Compound & Space group & Functional & Result \\
\hline
TlBC$_{4}$N$_{4}$ (thallium tetracyanoborate) & I4$_{1}$/a & r2SCAN & ⟨V$_{Bader}$⟩(Tl) 31.3 Å³; ⟨V$_{Bader}$⟩(B) 1.9 Å³; ⟨V$_{Bader}$⟩(C) 11.5 Å³; ⟨V$_{Bader}$⟩(N) 21.5 Å³ \\
Rb$_{3}$Mn$_{2}$I$_{2}$Cl$_{5}$ & I4/mmm & r2SCAN+U+rVV10 & ⟨V$_{Bader}$⟩(Rb) 27.3 Å³; ⟨V$_{Bader}$⟩(Mn) 11.6 Å³; ⟨V$_{Bader}$⟩(I) 53.9 Å³; ⟨V$_{Bader}$⟩(Cl) 29.3 Å³ \\
intermetallic TiVMo$_{6}$ & P4/mmm & r2SCAN & ⟨V$_{Bader}$⟩(Ti) 9.8 Å³; ⟨V$_{Bader}$⟩(V) 10.8 Å³; ⟨V$_{Bader}$⟩(Mo) 16.9 Å³ \\
intermetallic Sr$_{2}$Au$_{4}$ZnSn$_{3}$ & P$\bar{4}$m2 & r2SCAN & ⟨V$_{Bader}$⟩(Sr) 20.1 Å³; ⟨V$_{Bader}$⟩(Au) 28.1 Å³; ⟨V$_{Bader}$⟩(Zn) 17.2 Å³; ⟨V$_{Bader}$⟩(Sn) 23.8 Å³ \\
niobium telluride (Nb$_{5}$Te) & Cmmm & r2SCAN & ⟨V$_{Bader}$⟩(Nb) 17.4 Å³; ⟨V$_{Bader}$⟩(Te) 23.9 Å³ \\
intermetallic Mg$_{2}$CuAu$_{4}$ & I4/mmm & r2SCAN & ⟨V$_{Bader}$⟩(Mg) 5.7 Å³; ⟨V$_{Bader}$⟩(Cu) 13.4 Å³; ⟨V$_{Bader}$⟩(Au) 24.7 Å³ \\
KBe$_{4}$SbO$_{7}$ & P6$_{3}$mc & r2SCAN & ⟨V$_{Bader}$⟩(K) 14.2 Å³; ⟨V$_{Bader}$⟩(Be) 1.4 Å³; ⟨V$_{Bader}$⟩(Sb) 8.7 Å³; ⟨V$_{Bader}$⟩(O) 12.5 Å³ \\
RbGdSiSe4 & P21 & r2SCAN+rVV10 & ⟨V$_{Bader}$⟩(Rb) 28.8 Å³; ⟨V$_{Bader}$⟩(Gd) 17.7 Å³; ⟨V$_{Bader}$⟩(Si) 7.7 Å³; ⟨V$_{Bader}$⟩(Se) 36.6 Å³ \\
Cu$_{6}$OF$_{11}$ & P1 & r2SCAN & ⟨V$_{Bader}$⟩(Cu) 8.8 Å³; ⟨V$_{Bader}$⟩(O) 12.3 Å³; ⟨V$_{Bader}$⟩(F) 12.3 Å³ \\
lanthanum iridium copper germanide (La$_{2}$Ir$_{3}$CuGe$_{4}$) & P$\bar{4}$m2 & r2SCAN & ⟨V$_{Bader}$⟩(La) 20.6 Å³; ⟨V$_{Bader}$⟩(Ir) 22.9 Å³; ⟨V$_{Bader}$⟩(Cu) 14.4 Å³; ⟨V$_{Bader}$⟩(Ge) 15.8 Å³ \\
CsAsIF$_{3}$ & C2/m & r2SCAN & ⟨V$_{Bader}$⟩(Cs) 39.3 Å³; ⟨V$_{Bader}$⟩(As) 16.3 Å³; ⟨V$_{Bader}$⟩(I) 53.9 Å³; ⟨V$_{Bader}$⟩(F) 16.1 Å³ \\
intermetallic Ni$_{4}$CuGa$_{3}$ & P4/mmm & r2SCAN & ⟨V$_{Bader}$⟩(Ni) 11.8 Å³; ⟨V$_{Bader}$⟩(Cu) 11.2 Å³; ⟨V$_{Bader}$⟩(Ga) 11.6 Å³ \\
TlHg2Br5 & Cmcm & r2SCAN+rVV10 & ⟨V$_{Bader}$⟩(Tl) 34.0 Å³; ⟨V$_{Bader}$⟩(Hg) 22.2 Å³; ⟨V$_{Bader}$⟩(Br) 34.7 Å³ \\
lanthanum hafnium copper phosphide (LaHf$_{2}$CuP$_{4}$) & Cmcm & r2SCAN & ⟨V$_{Bader}$⟩(La) 20.9 Å³; ⟨V$_{Bader}$⟩(Hf) 13.3 Å³; ⟨V$_{Bader}$⟩(Cu) 12.2 Å³; ⟨V$_{Bader}$⟩(P) 24.3 Å³ \\
intermetallic Ag$_{2}$Au$_{4}$In & I4/mmm & r2SCAN & ⟨V$_{Bader}$⟩(Ag) 15.8 Å³; ⟨V$_{Bader}$⟩(Au) 20.8 Å³; ⟨V$_{Bader}$⟩(In) 19.3 Å³ \\
V4GeSiC2 & P-6m2 & r2SCAN & ⟨V$_{Bader}$⟩(V) 8.9 Å³; ⟨V$_{Bader}$⟩(Ge) 17.9 Å³; ⟨V$_{Bader}$⟩(Si) 16.9 Å³; ⟨V$_{Bader}$⟩(C) 10.7 Å³ \\